With r2SCAN, we obtain for Zn₃RhBa₂ in Fmmm, #69 an interband imaginary permittivity ε″ at 0.5 eV of 43, an interband imaginary permittivity ε″ at 0.75 eV of 34, an interband imaginary permittivity ε″ at 1 eV of 27, an interband imaginary permittivity ε″ at 1.25 eV of 22, an interband imaginary permittivity ε″ at 1.5 eV of 17 and an interband imaginary permittivity ε″ at 2 eV of 14. With r2SCAN, we obtain for InNi₂Sc₃ in P4/mmm, #123 an interband imaginary permittivity ε″ at 0.5 eV of 29, an interband imaginary permittivity ε″ at 0.75 eV of 19, an interband imaginary permittivity ε″ at 1 eV of 14, an interband imaginary permittivity ε″ at 1.25 eV of 10, an interband imaginary permittivity ε″ at 1.5 eV of 12 and an interband imaginary permittivity ε″ at 2 eV of 11. Calculations on fluorite-type Al₂Pt in Fm-3m, #225 with r2SCAN yield an interband imaginary permittivity ε″ at 3 eV of 2.6 and an interband imaginary permittivity ε″ at 5 eV of 8.6. Calculations on YScPt2Ga2 in P-3m1 with r2SCAN yield an interband imaginary permittivity ε″ at 0.5 eV of 50, an interband imaginary permittivity ε″ at 0.75 eV of 25, an interband imaginary permittivity ε″ at 1 eV of 21, an interband imaginary permittivity ε″ at 1.25 eV of 16, an interband imaginary permittivity ε″ at 1.5 eV of 15 and an interband imaginary permittivity ε″ at 2 eV of 8.9. With r2SCAN, we obtain for Au5GeBi in P4/mmm an interband imaginary permittivity ε″ at 3 eV of 13 and an interband imaginary permittivity ε″ at 5 eV of 6.0. With r2SCAN, we obtain for PdRuSc₆ in I4/mmm, #139 an interband imaginary permittivity ε″ at 3 eV of 11 and an interband imaginary permittivity ε″ at 5 eV of 7.0. With r2SCAN, we obtain for TiTa2Ru5B2 in P4/mbm an interband imaginary permittivity ε″ at 0.5 eV of 38, an interband imaginary permittivity ε″ at 0.75 eV of 14, an interband imaginary permittivity ε″ at 1 eV of 6.7, an interband imaginary permittivity ε″ at 1.25 eV of 10, an interband imaginary permittivity ε″ at 1.5 eV of 16 and an interband imaginary permittivity ε″ at 2 eV of 29. Calculations on Sn₂Pd₅Y₂ in P4/mmm, #123 with r2SCAN yield an interband imaginary permittivity ε″ at 3 eV of 11 and an interband imaginary permittivity ε″ at 5 eV of 7.6. Calculations on Mg4NbRh5 in P4/mmm with r2SCAN yield an interband imaginary permittivity ε″ at 3 eV of 12 and an interband imaginary permittivity ε″ at 5 eV of 8.4. With r2SCAN, we obtain for Ir₃Ca₂Ge₅ in Ibam, #72 an interband imaginary permittivity ε″ at 0.5 eV of 58, an interband imaginary permittivity ε″ at 0.75 eV of 32, an interband imaginary permittivity ε″ at 1 eV of 24, an interband imaginary permittivity ε″ at 1.25 eV of 19, an interband imaginary permittivity ε″ at 1.5 eV of 20 and an interband imaginary permittivity ε″ at 2 eV of 14. Calculations on NbS₃ in P2₁/m, #11 with r²SCAN+rVV10 yield an interband imaginary permittivity ε″ at 3 eV of 4.6 and an interband imaginary permittivity ε″ at 5 eV of 15. With r2SCAN, we obtain for IrB in Cmcm, #63 an interband imaginary permittivity ε″ at 0.5 eV of 6.9, an interband imaginary permittivity ε″ at 0.75 eV of 6.6, an interband imaginary permittivity ε″ at 1 eV of 6.7, an interband imaginary permittivity ε″ at 1.25 eV of 7.0, an interband imaginary permittivity ε″ at 1.5 eV of 11 and an interband imaginary permittivity ε″ at 2 eV of 17. Calculations on Ga₃Y₂Si in Pmm2, #25 with r2SCAN yield an interband imaginary permittivity ε″ at 0.5 eV of 15, an interband imaginary permittivity ε″ at 0.75 eV of 8.1, an interband imaginary permittivity ε″ at 1 eV of 8.2, an interband imaginary permittivity ε″ at 1.25 eV of 12, an interband imaginary permittivity ε″ at 1.5 eV of 19 and an interband imaginary permittivity ε″ at 2 eV of 32. Calculations on UHg₂Cl₅ in I4/mmm, #139 with r²SCAN+rVV10 yield an interband imaginary permittivity ε″ at 0.5 eV of 0.20, an interband imaginary permittivity ε″ at 0.75 eV of 0.03, an interband imaginary permittivity ε″ at 1 eV of 0.42, an interband imaginary permittivity ε″ at 1.25 eV of 0.28, an interband imaginary permittivity ε″ at 1.5 eV of 0.13 and an interband imaginary permittivity ε″ at 2 eV of 0.07. With r2SCAN, we obtain for Ir₄ScCa₂Ge₃ in P-4m2, #115 an interband imaginary permittivity ε″ at 3 eV of 13 and an interband imaginary permittivity ε″ at 5 eV of 7.5. Calculations on Rh₂NiTe₂ in Ibam, #72 with r2SCAN yield an interband imaginary permittivity ε″ at 0.5 eV of 54, an interband imaginary permittivity ε″ at 0.75 eV of 46, an interband imaginary permittivity ε″ at 1 eV of 35, an interband imaginary permittivity ε″ at 1.25 eV of 33, an interband imaginary permittivity ε″ at 1.5 eV of 34 and an interband imaginary permittivity ε″ at 2 eV of 25.